Calculated properties

r²SCAN+rVV10 gives an NbOI2-type monolayer of NbOCl2 (at +4% biaxial strain, uniform polarization reversal at fixed lattice, at the transition state) (remark: not checked against measurements) a distance from 6-fold coordinated niobium to the nearest oxygen atom of 1.77 Å, a d_max(Nb–O) for 6-coordinated Nb of 2.25 Å, a distance from 6-fold coordinated niobium to the nearest chlorine atom of 2.45 Å and a d_max(Nb–Cl) for 6-coordinated Nb of 2.55 Å.